Simulation summary

With r2SCAN ΔSCF on r2SCAN+rVV10 geometries, we obtain for a surface Al atom (bonded to 5 O; 1.6 Å below the adsorbate-free surface's top heavy atom) beside reacted WF6 (split into F4W (on Al and O) and 2 × F (on Al)) on clean (0001) face of Al₂O₃ in the alpha phase (0.73 nm⁻² coverage) (remark: its lab check passed, but had no case like this; other products may be lower) a XPS chemical shift of Al 2p3/2 from the substrate component of 0.85 eV, an Al 2p3/2 initial-state shift vs. the substrate line of 0.76 eV and a final-state relaxation term in BE(Al 2p3/2) − BE(substrate Al 2p3/2) of 0.09 eV.
Calculations on a surface Al atom (bonded to 6 Ni and 3 Al, and to Cl of the adsorbate; 0.1 Å above the adsorbate-free surface's top heavy atom; one of 4 alike) beside intact adsorbed SnCl4 on bare NiAl(110) surface (1.08 nm⁻² coverage) with RPBE ΔSCF on r2SCAN+rVV10 geometries (remark: its lab check passed, but had no case like this; partly dissociated, with a bond stretched by over 18%; at best metastable, as a reacted form is lower) yield a XPS chemical shift of Al 2p3/2 from the substrate component of 0.32 eV.